When nitrogen on the oxygen site (N_{O}) in monoclinic NaErO2 [C2/c] (8f lattice site located at 0.23, 0.31, 0.71) is calculated with r2SCAN with HSE06 band edges, the emission FWHM at room temperature for electron capture in charge state 0 is 0.65 eV.
When magnesium on the copper site (Mg_{Cu}) in tetragonal CuInGeSe4 [I-4] is calculated with r2SCAN+rVV10 with HSE06 band edges, the PL FWHM (300 K, hole capture, initial charge -1) is 0.37 eV.